Computed values

amorphous InGaZnO4 of low density (4.75 g/cm³), O atom (bonded to 2 In and 1 Ga; 2.63 Å from the defect) at an O vacancy (charge +2; the missing O was bonded to 2 In and 1 Ga; nearest metals Ga at 1.7 Å, In at 2.5 Å, In at 2.7 Å, Zn at 3.1 Å and In at 3.4 Å) by HSE06 on r2SCAN geometries (remark: such values missed their lab check; a learned potential made the glass) => ¹⁷O quadrupole coupling constant (C_Q) 5.54 MHz